- orthorhombic Ga2Sc3Y2N7 (Imm2): PET-MAD-S 1.6+D3(BJ) (machine-learned potential) formation energy -1.57 eV/atom